| Crystal | Symmetry | Method | Result |
|---|---|---|---|
| RbZnCrCl6 | P312, trigonal | r2SCAN+U+rVV10 | closest Cr–Cl contact distance 2.36 Å; closest Zn–Cl contact distance 2.45 Å; closest Rb–Cl contact distance 3.23 Å |
| CuAuGa | Ama2, orthorhombic | r2SCAN meta-GGA | density of states at the Fermi level 0.27 per eV per atom |